{"formula": "Mg2Al2Se3Te2", "sg": "P-3m1, No. 164", "xc": "PBEsol+D3(BJ)", "incompressibility [GPa]": 43}
{"formula": "Ra2TeH2", "sg": "I4/mmm, No. 139", "xc": "PET-MAD-S 1.6 (machine-learned potential)", "incompressibility [GPa]": 29}
{"formula": "L12 FeNi3", "sg": "Pm-3m, No. 221", "xc": "EAM (force field)", "incompressibility [GPa]": 298}
{"formula": "Sc4ZrTi3Co8", "sg": "Pm-3m, No. 221", "xc": "SevenNet-0 (machine-learned potential)", "incompressibility [GPa]": 141}
{"formula": "PtCu4", "sg": "I4/m, No. 87", "xc": "PBEsol", "incompressibility [GPa]": 191}
{"formula": "Ca2RuIrO6", "sg": "C2/m, No. 12", "xc": "MACE-MPA-0 (machine-learned potential)", "incompressibility [GPa]": 151}
{"formula": "La2YNi", "sg": "P4mm, No. 99", "xc": "PET-OMat-S (machine-learned potential)", "incompressibility [GPa]": 37}
{"formula": "PbTiAlSnO6", "sg": "Pm, No. 6", "xc": "MACE-MPA-0 (machine-learned potential)", "remark": "doubtful: it relaxed to a cell whose proportions differ from the given one's by over 8%", "incompressibility [GPa]": 72}